Calculated properties

Q: What does HSE06-D3(BJ)//r2SCAN+rVV10 give for the reaction Si3H8(g) → Si2H5* + SiH3* (dissociative adsorption; Si2H5 goes to the Ge atom and SiH3 to the Sn atom) at neighbouring atoms of two dimers in one row (bare Ge and bare Sn) on Ge(001)-(2×1):H surface, apart from the reacting sites (2.56 nm² simulation cell) (remark: r2SCAN+rVV10 missed its lab check on barriers; a lower path may exist)?
A: The ΔE‡ (from the adsorbed state) is 0.56 eV, the apparent barrier referenced to separated reactants is -0.32 eV, the energy barrier of the reverse step is 1.95 eV and the overall energy barrier (largest rise from any state to a later one) is 0.56 eV.

Task: estimate the HSE06-D3(BJ)//r2SCAN+rVV10 result for the reaction O-H* + SiMe(NMe2)3 → O-SiMe(NMe2)2* + HNMe2 (first ligand exchange) on α-cristobalite SiO2(101) with a single-silanol density of 4.9 nm⁻² (computational cell spanning 1.63 nm^2) (remark: r2SCAN+rVV10 missed its lab check on barriers).
Answer: intrinsic activation energy (adsorbed state to transition state) 0.71 eV, E(TS) − E(separated reactants) -0.35 eV, Ea,rev (from adsorbed products) 1.16 eV and overall barrier height including desorption, max(Ej − Ei) over all states i and later states j 0.71 eV